{"formula": "C7H7IO2", "sg": "No. 4", "xc": "r2SCAN+rVV10", "electron effective mass along [010] [m0]": 1.6}
{"formula": "AgAu2Bi", "sg": "P4/mmm", "xc": "r2SCAN meta-GGA", "formation energy from the elements [eV atom⁻¹]": 0.1}
{"formula": "Zn4Pd5Nb", "sg": "No. 123", "xc": "r2SCAN meta-GGA", "Im ε_inter at ħω = 0.5 eV": 56, "Im ε_inter at ħω = 0.75 eV": 58, "Im ε_inter at ħω = 1 eV": 46, "Im ε_inter at ħω = 1.25 eV": 29, "Im ε_inter at ħω = 1.5 eV": 22, "Im ε_inter at ħω = 2 eV": 14}
{"formula": "Ir4MgSc", "sg": "No. 216", "xc": "r2SCAN meta-GGA", "intensity reflection coefficient at 450 nm [%]": 68, "intensity reflection coefficient at 550 nm [%]": 73, "intensity reflection coefficient at 633 nm [%]": 67, "intensity reflection coefficient at 650 nm [%]": 65}
{"formula": "BaNa5Cl7", "sg": "No. 63", "xc": "r2SCAN+rVV10", "formation energy from the elements [eV atom⁻¹]": -2.3}
{"formula": "SrB2Se6", "sg": "No. 64", "xc": "r2SCAN+rVV10", "distance to the convex hull [meV/atom]": 21, "cohesion energy [eV atom⁻¹]": 4.05, "mass density [g cm⁻³]": 4.41}
{"formula": "Sr3Mg2In7", "sg": "R-3m", "xc": "r2SCAN meta-GGA", "atomic volume [Å³/atom]": 28}
{"formula": "chalcopyrite silver aluminum selenide", "sg": "No. 122", "xc": "r2SCAN meta-GGA", "stiffness coefficient c11 [GPa]": 78.1, "stiffness coefficient c12 [GPa]": 50.6, "stiffness coefficient c13 [GPa]": 51.4, "stiffness coefficient c33 [GPa]": 69.1, "stiffness coefficient c44 [GPa]": 21.5, "stiffness coefficient c66 [GPa]": 26.4}
{"formula": "InNbP2O8", "sg": "No. 12", "xc": "r2SCAN meta-GGA", "electron effective mass [m0]": 1.60}
{"formula": "C10H24N2O4", "sg": "No. 12", "xc": "r2SCAN+rVV10", "number of electrons in occupied 2p states per N atom": 3.9, "occupied N 2p band center relative to the valence band maximum [eV]": -6.91}
{"formula": "Fe2Na4O5", "sg": "No. 14", "xc": "r2SCAN+U", "stiffness coefficient c46 [GPa]": -8.6}
{"formula": "TaMnBa2O6", "sg": "No. 139", "xc": "r2SCAN+U", "remark": "Some of its fitted couplings may be false, so none of these values can be relied on", "mean atomic spin moment of manganese including its induced spin density [μB]": 4}
{"formula": "C6H8O6U", "sg": "No. 2", "xc": "r2SCAN+rVV10 shifted to the HSE06 gap", "RI (long-wavelength limit)": 1.68, "optical permittivity ε_opt": 2.81, "real refractive index (589 nm)": 1.70, "birefringence in the long-wavelength limit": 0.092, "optical birefringence at 589 nm": 0.099, "constringence": 41}
{"formula": "Tb2SrSe4", "sg": "No. 62", "xc": "r2SCAN+rVV10", "remark": "4f levels left out", "band gap pressure coefficient [meV/GPa]": -65.3, "theoretical ∂Eg/∂(ln V) [eV]": 3.50, "theoretical logarithmic volume derivative of the minimum direct bandgap [eV]": 3.54, "hydrostatic bulk modulus [GPa]": 53.7}
{"formula": "Al2Rh3Sc", "sg": "No. 123", "xc": "r2SCAN meta-GGA", "Im ε_inter at ħω = 3 eV": 11, "Im ε_inter at ħω = 5 eV": 12}
{"formula": "ZrMg2O4", "sg": "No. 12", "xc": "r2SCAN shifted to the HSE06 gap", "RI (long-wavelength limit)": 1.78, "optical permittivity ε_opt": 3.17, "real refractive index (589 nm)": 1.81, "birefringence in the long-wavelength limit": 0.116, "optical birefringence at 589 nm": 0.125, "constringence": 43}